DFT results

We ran optB88-vdW//rev-vdW-DF2 on the reaction Ti(CH3CH(CH3)O)* → Ti(CH3C(CH3)O)* + H* on Al-terminated γ-TiAl(110) (remark: this method puts whole depositions too far uphill) and found that its reaction energy relative to isolated adsorbed species, without coadsorbate interactions is 0.05 eV.
We ran GGA-PBEsol on a single Mo adatom on Mo(110) under 3% of biaxial compression (remark: not checked against measurements) and found that its adatom migration barrier for hopping in the most favorable direction is 0.595 eV.
When a boron substitutional on phosphorus (B_{P}) in zinc-blende InP (F-43m, no. 216) is calculated with DD-RSH-CAM, the (0/-1) defect level above the top of the valence band is 0.40 eV, the (0/-1) defect level below the bottom of the conduction band is 1.05 eV, the (-1/-2) defect level above the top of the valence band is 0.67 eV and the (-1/-2) defect level below the bottom of the conduction band is 0.79 eV.
We ran GGA-PBEsol on diffusion of aluminum-site silver via aluminum vacancies in α-Al (path: the lowest for long-range travel) (remark: this method missed its lab check) and found that its Em(ΔV/V0 = -1.5%, hydrostatic strain) is 0.617 eV, its Em(ΔV/V0 = +1.5%, hydrostatic strain) is 0.566 eV, its Em at -2% biaxial (111) in-plane strain, most favourable orientation is 0.608 eV, its Em at +2% biaxial (111) in-plane strain, most favourable orientation is 0.528 eV, its diffusion barrier for the most favourable orientation under uniaxial [100] loading, strain -1% is 0.583 eV and its diffusion barrier for the most favourable orientation under uniaxial [100] loading, strain +1% is 0.552 eV.
We ran HSE06+rVV10 on r2SCAN+rVV10 geometries on one Ti atom on a free-standing 1H-MoS2 monolayer with a top-bottom S vacancy pair at the closest possible separation (remark: the same calculation in r2SCAN+rVV10 missed its lab check) and found that its binding energy at the most stable site, relative to the free atom (positive = bound) is 4.86 eV, its energy at the penetration transition state, referenced to the free atom is -1.12 eV, its energy change from an adatom on the pristine sheet to the most stable site is -2.64 eV and its relative energy of the pass-through transition state (zero: adatom on pristine sheet) is 1.10 eV.
When CH2CHCHC(ads) → CHCHCHC(ads) + H(ads) on the Ru(0001) surface is calculated with harmonic transition-state theory on RPBE//rev-vdW-DF2, the 200 °C forward rate constant, log10(k/s⁻¹) is 9.5, the 300 °C forward rate constant, log10(k/s⁻¹) is 10.1, the 400 °C forward rate constant, log10(k/s⁻¹) is 10.5 and the log10 of the reverse rate coefficient in s⁻¹ per surface site at 300 °C, for unit coverages of the reacting species is 6.4.
We ran HSE06 on r2SCAN geometries on an In atom (with a share of the trapped electrons; neighbours O at 2.10, 2.16, 2.22 and 2.31 Å; nearest metal In at 2.82 Å; 5.3 Å from the defect) at interstitial H (charge -1; as a hydroxyl; nearest metals In at 2.6 Å, In at 2.7 Å, In at 2.9 Å, In at 2.9 Å and Ga at 3.2 Å) in a-InGaZnO (In:Ga:Zn = 3:2:1) (remark: such values missed their lab check, which had only other elements; a learned potential made the glass; it may ionize in a larger cell; metals trap two of the electrons, and in HSE06 such forms are almost never as stable as charge +1) and found that its ¹¹⁵In NQCC (C_Q) is 400 MHz and its asymmetry ηQ of the quadrupole coupling tensor is 0.62.
We ran GGA-PBEsol on the coincidence interface of B20 CoSi(001) with Ti-terminated TiN(111) (matched at 6:15 surface cells, rotated by 0°, TiN strained by 1.5% and -2.4%) (remark: the same calculation in r2SCAN missed its lab check; an idealized interface; the interface was relaxed in a higher electronic state; its electronic or magnetic state is unsure) and found that its work of adhesion (W_adh) is 4.26 J/m².